DFT results

According to r²SCAN, TaCr2 (Fd-3m) has a Ta root mean square displacement (1D RMSD) at 298 K of 0.059 angstrom and a Cr root mean square displacement (1D RMSD) at 298 K of 0.060 angstrom.
At the r2SCAN and r2SCAN+rVV10 level, silver phosphide (AgP15) (P-1) shows an ω_LO,max of 474 1/cm.